Q: What does r2SCAN give for the (1 1 1) surface plane of NiRhP (space group P4/nmm, no. 129) (no spin)?
A: The surface energy per unit area is 1.60 J m-2.

Task: estimate the r2SCAN result for W$_{2}$CrReB$_{4}$ (space group Pmm2, no. 25).
Answer: incompressibility 328 GPa

Task: estimate the r2SCAN result for Fe$_{2}$Ge$_{2}$Se$_{7}$ (space group C2, no. 5).
Answer: highest magnetic moment on any atom 3.48 μB, magnetisation μ$_{0M}$ 0.00 T and energy change from FM to the most stable non-FM ordering -198.5 meV per magnetic atom

Q: What does r2SCAN give for LaOs2 (space group P63/mmc)?
A: The Fermi-level density of states normalized to its average on the fuller side is 0.89 and the average electronic DOS on the fuller side of E$_{F}$ is 1.07 per eV per atom.

Q: What does PBE give for BaAlSnBi (space group I4/mmm, no. 139)?
A: The calculated electronic band gap is 0.00 eV.

Task: estimate the PBE, unrelaxed result for Sc$_{2}$MnFeSi$_{2}$ (space group Pmc2$_{1}$, no. 26).
Answer: mean altermagnetic splitting ⟨ΔE⟩ (GGA-PBE) 0.038 eV, maximum altermagnetic spin splitting (PBE) 0.23 eV, PBE transport spin polarisation along the most favourable direction 39 % and highest magnetic moment on any atomic site at the PBE level 2.55 μB

Q: What does r²SCAN+rVV10 give for ZrSn2S6 (space group P-31m)?
A: The magnetic moment is 0.00 μB/atom.

Task: estimate the HSE06 result for BaSnWN$_{4}$ (space group I$\bar{4}$, no. 82).
Answer: heat of formation -0.34 eV per atom

Task: estimate the r²SCAN+rVV10 result for TiCl$_{3}$ (space group C2/m, no. 12).
Answer: magnetic moment 0.00 μB/atom

Q: What does HSE06+D3 give for PdCl2 (space group P2/m)?
A: The calculated electronic band gap is 2.32 eV.

Task: estimate the r2SCAN result for Ti$_{4}$VMn$_{6}$Co (space group R$\bar{3}$m, no. 166).
Answer: magnetic moment 0.88 μB/atom

Task: estimate the r2SCAN result for Mn$_{4}$Fe$_{11}$Ga$_{5}$ (space group P4/mmm, no. 123).
Answer: magnetic moment 1.99 μB/atom

Task: estimate the r²SCAN+rVV10 result for ArCr2CCl2 (space group P-3m1).
Answer: magnetic moment 0.00 μB/atom

Q: What does r2SCAN give for Mg$_{2}$SbN$_{3}$ (space group P4$_{2}$/mnm, no. 136)?
A: The atomic volume is 14.1 A^3/atom.

Task: estimate the r2SCAN result for LiCrMoCl$_{7}$ (space group C2, no. 5).
Answer: heat of formation -1.50 eV per atom

Q: What does r²SCAN+rVV10 give for WN2 (space group Pmmn)?
A: The magnetic moment is 0.00 μB/atom.